ordered Sr0.5Ca0.5F2 (space group Cmc21) by r²SCAN → theoretical density 3.50 g cm⁻³, formation energy ΔEcp relative to the most competing phases 119 meV atom⁻¹, E_coh 5.36 eV atom⁻¹
Li3Ga(BO3)2 (space group P-1) by r²SCAN → theoretical density 2.97 g cm⁻³, formation energy ΔEcp relative to the most competing phases 14 meV atom⁻¹, E_coh 5.52 eV atom⁻¹
CdSnGeAsP (space group P1) by r2SCAN+rVV10 → theoretical density 5.72 g cm⁻³, formation energy ΔEcp relative to the most competing phases 82 meV atom⁻¹, E_coh 3.15 eV atom⁻¹
Ba6Au3In (space group Amm2) by r²SCAN → theoretical density 6.53 g cm⁻³, formation energy ΔEcp relative to the most competing phases 54 meV atom⁻¹, E_coh 3.05 eV atom⁻¹, DOS at EF 0.90 per eV per atom
NdSb (space group Fm-3m) by r2SCAN+rVV10 → theoretical density 6.84 g cm⁻³, DOS at EF 0.115 per eV per atom
Na4SnO4 (space group P-1) by r²SCAN → theoretical density 3.42 g cm⁻³, formation energy ΔEcp relative to the most competing phases 26 meV atom⁻¹, E_coh 3.81 eV atom⁻¹
Nb3SeS3 (space group P21/m) by r²SCAN → theoretical density 5.40 g cm⁻³, E_coh 5.62 eV atom⁻¹, DOS at EF 0.431 per eV per atom
Ti3AsN (space group Cmcm) by r²SCAN → theoretical density 5.83 g cm⁻³, formation energy ΔEcp relative to the most competing phases -34 meV atom⁻¹, E_coh 5.74 eV atom⁻¹, DOS at EF 0.44 per eV per atom
Fe3Ni8 (space group C2/m) by r²SCAN → theoretical density 8.85 g cm⁻³, formation energy ΔEcp relative to the most competing phases 33 meV atom⁻¹, E_coh 4.75 eV atom⁻¹, DOS at EF 0.81 per eV per atom
CuMgInTe3 (space group I-42d) by r2SCAN+rVV10 → theoretical density 5.22 g cm⁻³, formation energy ΔEcp relative to the most competing phases 17 meV atom⁻¹, E_coh 3.22 eV atom⁻¹
Li6Sn2O7 (space group P-1) by r²SCAN → theoretical density 4.23 g cm⁻³, formation energy ΔEcp relative to the most competing phases 11 meV atom⁻¹, E_coh 4.43 eV atom⁻¹
Hf2Mn (space group Fd-3m) by r²SCAN → theoretical density 11.91 g cm⁻³, formation energy ΔEcp relative to the most competing phases 37 meV atom⁻¹, E_coh 5.38 eV atom⁻¹, DOS at EF 0.71 per eV per atom
Li2AgF6 (space group P42/mnm) by r²SCAN → theoretical density 3.88 g cm⁻³, formation energy ΔEcp relative to the most competing phases -3 meV atom⁻¹, E_coh 3.22 eV atom⁻¹
MnAl6 (space group Cmcm) by r²SCAN → theoretical density 3.39 g cm⁻³, formation energy ΔEcp relative to the most competing phases 16 meV atom⁻¹, E_coh 3.66 eV atom⁻¹, DOS at EF 0.30 per eV per atom; vs measured: density = 3.3065 g/cm³ (single crystal, contains slight Zn, Zn0.03Mn0.96Al6, X-ray density)
Li2Nd3In4 (space group C2/m) by r²SCAN → theoretical density 6.44 g cm⁻³, formation energy ΔEcp relative to the most competing phases -4 meV atom⁻¹, DOS at EF 0.41 per eV per atom
K6CuSi2O8 (space group P-1) by r2SCAN+rVV10 → theoretical density 2.84 g cm⁻³, formation energy ΔEcp relative to the most competing phases -1 meV atom⁻¹, E_coh 4.70 eV atom⁻¹
Na3Au2Sn (space group Fmm2) by r²SCAN → theoretical density 6.91 g cm⁻³, formation energy ΔEcp relative to the most competing phases 26 meV atom⁻¹, E_coh 2.56 eV atom⁻¹, DOS at EF 0.24 per eV per atom
Rb2Mo3O10 (space group C2/c) by r²SCAN → theoretical density 3.88 g cm⁻³, formation energy ΔEcp relative to the most competing phases -6 meV atom⁻¹, E_coh 5.33 eV atom⁻¹
WSeS (space group P-6m2) by vdW-DF3-opt2 → theoretical density 8.54 g cm⁻³, formation energy ΔEcp relative to the most competing phases 12 meV atom⁻¹
Ag2MgSiTe4 (space group I-42m) by r2SCAN+rVV10 → theoretical density 5.24 g cm⁻³, formation energy ΔEcp relative to the most competing phases 29 meV atom⁻¹, E_coh 3.15 eV atom⁻¹
MnCo2Ga3 (space group P4/mmm) by r²SCAN → theoretical density 8.51 g cm⁻³, formation energy ΔEcp relative to the most competing phases 54 meV atom⁻¹, E_coh 3.69 eV atom⁻¹, DOS at EF 0.44 per eV per atom
tetragonal CeNbO4 by r²SCAN → theoretical density 5.96 g cm⁻³, formation energy ΔEcp relative to the most competing phases -72 meV atom⁻¹, E_coh 7.01 eV atom⁻¹
DyGaO3 (space group Pnma) by r2SCAN+U → theoretical density 8.51 g cm⁻³, formation energy ΔEcp relative to the most competing phases 25 meV atom⁻¹
Mn3Se2S4 (space group P3m1) by HSE06 → theoretical density 3.65 g cm⁻³, formation energy ΔEcp relative to the most competing phases 258 meV atom⁻¹